SrHN [Cmcm], (001) surface plane, 13.6 Å film by SCAN -> ionization potential 2.76 eV
ZrSnS4 [Pmn2_1], sheet, 1 layer by r²SCAN+rVV10 -> ionization potential 6.91 eV
Ge2Sb2Se5 [P-3m1], sheet, 2 layers by r²SCAN+rVV10 -> ionization potential 5.04 eV
SnTeS4 [Pmn2_1], sheet, 1 layer by DFT (LDA) -> ionization potential 6.01 eV